Simulation summary

Formula  Space group  Functional  Magnetic moment per atom [μ_B/atom]
Ir3Fe3Pd  Cmcm  SCAN  0.00